Computed values

Calculations on zinc-blende CdSe (F-43m) (+2.25% uniaxial strain along [111], other dimensions held) with OFR2 yield a direction-averaged hole mass m_h (harmonic mean) of 0.191 m₀, an elastic strain energy of 2.478 meV atom⁻¹ and a uniaxial stress (tension positive) of 1.768 GPa. In experiments on unstrained CdSe (P63mc), the hole mass is 0.6 m_e.
Calculations on BaSrLaRuO6 (F-43m) with HSE06 (remark: not the ground state) yield a total magnetic moment per atom of 0.30 μB/atom.
With LAK, we obtain for Ca4SbAsBr2 (I-4m2) a direction-averaged hole mass m_h (harmonic mean) of 0.663 m₀.
With PBEsol, we obtain for Pd5Bi (Cmme) a V/N of 16.0 Å³ per atom.
With HSE06+D3(BJ), we obtain for C4H6Se4 (P2_1/c) (remark: doubtful: the cell's symmetry or starting geometry may have kept it from a lower structure) a V/N of 12.3 Å³ per atom.
Calculations on C22H24S2 (P-1) with M08-SO yield a calculated direct gap E_g,dir of 5.839 eV.
Calculations on Ca2PbCl6 (P-31m) with PET-OMAD-S+D3(BJ) (machine-learned potential) yield a V/N of 26.8 Å³ per atom.
Calculations on AgAl4 (R-3m) with HSEsol yield an average DOS within approximately ±0.2 eV of the Fermi level of 0.252 states/eV per atom.